First-principles data

Ni2PtSi6 in C2/c was studied in DFT (r2SCAN), where its density equals 6.32 g/cm³, its energy above competing phases equals 27 meV/atom, its cohesive energy equals 5.14 eV/atom and its states at Fermi level equals 0.27 per eV per atom.